Computed values

When TaMoS₄ (tantalum molybdenum sulfide) (P6̄m2) is calculated with DFT (PBEsol) (remark: doubtful), the D(E) averaged from about 0.4 eV below to about 0.4 eV above E_F is 0.327 states/eV per atom.
We ran DFT (PBE) on MgSi (magnesium silicide) (P1̄) and found that its D(E) averaged from about 0.4 eV below to about 0.4 eV above E_F is 0.261 states/eV per atom.
We ran PBE+D3(BJ) on Ga substituting for Sn (site 2 of 4) in SnSTe (P3m1) (25% Ga) and found that its D(E) averaged from about 0.4 eV below to about 0.4 eV above E_F is 0.411 states/eV per atom.
We ran DFT (PBEsol) on the Hf_{Ti}⁰ defect in HfTiCN (R3m) (supercell size: 28 atoms) and found that its D(E) averaged from about 0.4 eV below to about 0.4 eV above E_F is 0.289 states/eV per atom.